Calculated properties

Formula & System & Method & Remark & Binding energy Eb of the hafnium 4f7/2 level with respect to the vacuum level of the surface without adsorbates (calibrated to one measured line) [eV] \\
\hline
bare monoclinic-phase HfO2 (001) substrate & surface Hf atom (bonded to 4 O, and to O of the adsorbate; 0.8 Å below the adsorbate-free surface's top heavy atom) beside reacted MeOH (split into CH3O (on Hf) and H (on O)), areal coverage of 0.95 per square nanometer & PBEsol ΔSCF on r2SCAN+rVV10 geometries & its lab check passed, but had no case like this; the surface is metastable, as it has a lower form; its calibration, in a metal, may not carry over; other products may be lower; less sure for a transition metal in a compound & 21.45 \\